* amorphous oxide of Ga and Zn in the atomic ratio 1:5, Zn atom (bonded to 4 O; 2.57 Å from the defect) (the lower in coupling of 2 such) at interstitial H (charge +1; as a hydroxyl; nearest metals Zn at 2.3 Å, Zn at 2.3 Å, Zn at 2.5 Å, Zn at 2.6 Å and Zn at 2.6 Å): LAK on r2SCAN geometries (remark: such values missed their lab check; a learned potential made the glass) nuclear quadrupole coupling constant C_Q of ⁶⁷Zn 26.4 MHz
* polar Pca2₁ phase of ZrO₂ with 6.25 cat.% Lu and compensating vacancies on 1.56% of O sites, on a (001) polar-phase template at 0% epitaxial strain, in its own energetically favored orientation, one Zr₃₀Lu₂O₆₃ quasirandom configuration: HSE06 on r2SCAN+rVV10 geometries (remark: not checked against measurements) highest occupied level relative to that of the polar Pca2_1 film, aligned at the anions 0.00 eV, ΔE_CBM vs polar Pca21 film (anion alignment) 0.00 eV
* amorphous oxide of In and Zn in the atomic ratio 2:1, In atom (bonded to 6 O; 3.60 Å from the defect) at an O vacancy (charge 0; the missing O was bonded to 2 In and 1 Zn; nearest metals In at 1.5 Å, In at 1.9 Å, Zn at 2.1 Å, Zn at 3.6 Å and In at 3.6 Å): HSE06 on r2SCAN geometries (remark: such values missed their lab check, which had only other elements; a learned potential made the glass; includes a lasting rearrangement of the glass) ¹¹⁵In quadrupolar coupling constant C_Q 182 MHz
* GaN, Mn–S defect pair (MnGa–SN), charge 0, spin 5/2, about Cs symmetry, nucleus: Mn with 3 N at 2.02 to 2.03 Å and 1 S at 2.33 Å, part of the defect and with the most spin: r2SCAN on HSE06 geometries (remark: transition-metal guests' couplings missed their lab check; the orbital term is left out, and may be large) ⁵⁵Mn isotropic hyperfine coupling constant -31.8 MHz, dipolar part T of the ⁵⁵Mn hyperfine interaction (A∥ = a_iso + 2T) -3.45 MHz
* amorphous oxide of In and Zn in the atomic ratio 1:2, Zn atom (bonded to 4 O; 3.83 Å from the defect) at an O vacancy with two H 4.3 Å away (charge 0; as two H on metals; the missing O was bonded to 4 In; the metals nearest to the vacant site are In at 2.2 Å, In at 2.7 Å, In at 2.7 Å, In at 2.9 Å and Zn at 3.0 Å): HSE06 on r2SCAN geometries (remark: such values missed their lab check; a learned potential made the glass; includes a lasting rearrangement of the glass; the sign means little, as η is near 1) nuclear quadrupole coupling constant C_Q of ⁶⁷Zn 14.3 MHz
* one HF molecule on free-standing monolayer h-BN with a four-atom hole (one N and its three neighbours) whose 6 rim atoms each carry one H, in its physisorption well: HSE06-D3(BJ) on r2SCAN+rVV10 geometries calculated occupied–unoccupied gap at the Brillouin-zone centre (74-atom periodic sheet) 5.61 eV
* amorphous In-Ga-Zn-O (In:Ga:Zn = 2:3:1), O atom (bonded to 1 In, 1 Ga and 2 Zn; to 1 In, 1 Ga and 1 Zn without the defect; 3.99 Å from the defect) at interstitial H (charge -1; as a hydroxyl; nearest metals Zn at 2.3 Å, Ga at 2.5 Å, In at 2.7 Å, In at 3.0 Å and Ga at 3.1 Å): LAK on r2SCAN geometries (remark: such values missed their lab check; a learned potential made the glass; it may ionize in a larger cell; metals trap two of the electrons, and in HSE06 such forms are almost never as stable as charge +1; includes a lasting rearrangement of the glass; the sign means little, as η is near 1) ¹⁷O NMR quadrupolar coupling parameter C_Q 2.66 MHz
* amorphous In-Ga-Zn oxide (In:Ga:Zn = 1:3:6), O atom (bonded to 2 Ga and 1 Zn; 2.55 Å from the defect) at an O vacancy (charge 0; the missing O was bonded to 1 Ga and 2 Zn; nearest metals Zn at 1.3 Å, Ga at 1.6 Å, Ga at 2.8 Å, Zn at 2.9 Å and Zn at 3.4 Å): LAK on r2SCAN geometries (remark: such values missed their lab check; a learned potential made the glass) ¹⁷O NMR quadrupolar coupling parameter C_Q 4.49 MHz
* ZrO₂:(Zn,W) in the polar Pca2₁ phase, on 6.25% and 6.25% of cation sites respectively, unstressed, disorder represented by a single Zr₂₈Zn₂W₂O₆₄ quasirandom cell: HSE06 (remark: not checked against measurements) polycrystalline bulk modulus in the Hill approximation 160 GPa, Hill average of the shear modulus, μH 86 GPa
* the gas-phase abstraction Ru(CH3)Cp(CO)2 + O → Ru(CH2)Cp(CO)2 + OH: transition-state theory with Eckart tunneling on ωB97M-V//ωB97X-D3(BJ) (remark: not checked against measurements; one step's saddle wasn't found in DFT) log10 rate constant (cm3 molecule-1 s-1, 100 °C, high-P limit) -11.7, log10 rate constant (cm3 molecule-1 s-1, 200 °C, high-P limit) -11.7, log10 rate constant (cm3 molecule-1 s-1, 300 °C, high-P limit) -11.8, log10 rate constant (cm3 molecule-1 s-1, 400 °C, high-P limit) -11.8
* cassiterite (SnO₂), Sn-site Be (BeSn), off-centre Be configuration, q = -2, n_def = 1 × 10^20 cm^-3, phonon–electron scattering omitted, directional avg.: r2SCAN + T-matrix and Boltzmann transport (remark: this method missed its lab check on dopants that give free carriers; the defect's scattering is probably a little low) lattice thermal conductivity (LTC) at T = 200 K 38.5 W/m·K, lattice thermal conductivity (LTC) at T = 400 K 21.9 W/m·K, lattice thermal conductivity (LTC) at T = 600 K 15.6 W/m·K
* germanium Ge-Ge bond oxidation (aqueous, oxidizer Br₂, cluster model Ge(GeH₃)(OH)₂-GeH₃), one-step oxidation, [etchant] = 1 M, 3 extra explicit H2O: ωB97M-V/SMD//B3LYP-D4 (remark: this method missed its lab check) electronic energy of the entrance-channel complex relative to the separated-reactant asymptote -40.8 kJ/mol, electronic energy of the transition state relative to the separated reactants (2 Ge-Br bonds form, Ge-Ge breaks and Br-Br breaks) 20.9 kJ/mol, Eel(product complex) − Eel(separated reactants) -305.9 kJ/mol
* polar Pca2₁ phase of Hf₀.₂₅Zr₀.₇₅O₂ with 6.25 cat.% Mg and compensating vacancies on 3.12% of O sites, unstressed, disorder represented by a single Zr₂₃Hf₇Mg₂O₆₂ quasirandom cell: PBEsol (remark: not checked against measurements) polycrystalline bulk modulus in the Hill approximation 200 GPa, Hill average of the shear modulus, μH 91 GPa
* interstitial H near the interface of amorphous Al2O3 on SnO(001), 0.0 Å into the SnO from interface 1, bonded to 1 O at charge +1, bonded to 1 Sn at charge -1, Fermi level at the VBM of SnO, against H2 molecules: r2SCAN+rVV10 (remark: one site in one model; includes a wider rearrangement of the stack; not checked against measurements) formation energy of the +1 charge state 0.52 eV
* orthorhombic Hf₀.₅Zr₀.₅O₂(100) film on an amorphous SiO₂ substrate, O vacancy with added 2 H (charge 0; 0.3 Å into the amorphous SiO2 from the interface; nearest its centre are H at 1.4 Å, O at 1.5 Å and O at 1.8 Å) in a stack: PBEsol on HSE06 geometries (remark: atoms' shifts narrowly missed their lab check; one small model of the interface; the alloy is an ordered stand-in; atoms move off their sites) initial-state O 1s binding energy shift due to the defect, for a single atom 1.5 Å from the defect centre -0.23 eV, initial-state O 1s binding energy shift due to the defect, for a single atom 1.8 Å from the defect centre 0.04 eV, initial-state Si 2p binding energy shift due to the defect, for a single atom 1.8 Å from the defect centre -0.39 eV, initial-state Hf 4f binding energy shift due to the defect, for a single atom 2.6 Å from the defect centre -0.07 eV, initial-state O 1s binding energy shift due to the defect, for a single atom 2.7 Å from the defect centre -1.34 eV, initial-state O 1s binding energy shift due to the defect, for a single atom 2.9 Å from the defect centre -0.04 eV
* short-circuited W(110)/HfO₂(001)/W(110) capacitor with a polar Pca2_1 film, 8 cation planes thick, bcc W strained to fit the film, abrupt single-domain model, polarization counted from cubic fluorite, with 1/2 O added and 1/2 H added for each outermost cation at its top interface, polarized away from the top interface: RPBE on r2SCAN+rVV10 geometries (remark: not checked against measurements) Δ(E_CBM − EF) at the top interface relative to the stoichiometric termination 0.15 eV